Calculated properties

Formula & Space group & Theory & Remark & Magnetic moment [μ_B/atom] \\
\hline
Nb$_2$VMn$_6$ intermetallic & Cm & r2SCAN & the magnetic order is undecided & 0.00 \\
Pb2TiO6 & C2/c & r2SCAN+rVV10 & - & 0.00 \\
P5 Si1 Ti2 V1 & P4/nmm & r2SCAN+rVV10 & - & 0.00 \\
calcium zinc oxide CaZn$_2$O$_3$ & Cc & r2SCAN & - & 0.00 \\
mercury beryllium oxide HgBe$_3$O$_4$ & Pmn2$_1$ & r2SCAN+rVV10 & - & 0.00 \\
tantalum molybdenum carbide TaMo$_4$C & I4/mmm & r2SCAN & - & 0.00 \\
lithium calcium manganese phosphide LiCa$_2$Mn$_2$P$_3$ & P6$_3$/mmc & r2SCAN & - & 0.00 \\
VRh & I41/amd & r2SCAN & the magnetic order is undecided & 0.00 \\
As8 Cl7 Cs9 Mg1 & P-42m & r2SCAN+rVV10 & - & 0.00 \\
Cd3 S2 Se1 & P-3m1 & r2SCAN+rVV10 & - & 0.00 \\
H1 O2 V1 & Pnma & r2SCAN+U & - & 0.50 \\
As2 Mg1 Se6 Zr1 & C2/m & r2SCAN+rVV10 & - & 0.00 \\
TaNb2C3 & C2/m & r2SCAN & - & 0.00 \\
Cu1 Mn1 O4 Si1 & F222 & r2SCAN+U & - & 0.00 \\
nickel cobalt oxide NiCoO$_3$ & R3 & HSE06 & - & 0.20 \\
As2 Ba1 Ga1 Li1 O5 Sc2 Sr2 & I-4m2 & r2SCAN & - & 0.00 \\